First-principles data

* rubidium hexafluorostannate (Rb₂SnF₆) (#164): PBE electron band mass 0.70 m_e
* MgGa₂GeN₄ (#82), biaxially strained by +3% in the (110) plane, cell otherwise fixed: PET-MAD-S 1.6 (machine-learned potential) E_strained − E_unstrained 26.77 meV/atom, average in-plane normal stress (+ tensile, − compressive) 11.58 GPa
* barium iron tantalate (Ba₂FeTaO₆) (#123): LDA computed band-gap energy 0.0 eV
* barium iron tungsten oxide Ba₂FeWO₆ (#225): PBEsol N(E) within ~0.2 eV of EF 0.214 states/eV per atom, spin polarization near EF -100 %